First-principles data

- amorphous In-Ga-Zn-O (In:Ga:Zn = 4:1:1), O atom (bonded to 2 In and 2 Zn; 3.23 Å from the defect) at an O vacancy (charge 0; the missing O was bonded to 3 In and 1 Zn; nearest metals In at 1.7 Å, In at 2.1 Å, Zn at 2.3 Å, In at 2.4 Å and Zn at 3.3 Å): HSE06 on r2SCAN geometries (remark: such values missed their lab check; a learned potential made the glass; it may ionize in a larger cell) ¹⁷O quadrupolar coupling constant C_Q -2.30 MHz